Computed values

[r2SCAN ΔSCF on r2SCAN+rVV10 geometries] bare (110) face of RuAl, surface Ru atom (bonded to 6 Al and 4 Ru, and to C and Si of the adsorbate; 0.2 Å above the adsorbate-free surface's top heavy atom) beside reacted SiHMe3 (split into C2H6Si (on Ru), H (on Ru) and CH3 (on Ru)), surface concentration Γ = 1.00 nm⁻² (remark: its lab check passed, but had no case like this; other products may be lower): ΔEB(Ru 3d5/2) relative to the substrate line = 0.43 eV, Ru 3d5/2 CLS in the initial-state approximation, relative to the substrate peak = 0.41 eV, final-state relaxation term in BE(Ru 3d5/2) − BE(substrate Ru 3d5/2) = 0.02 eV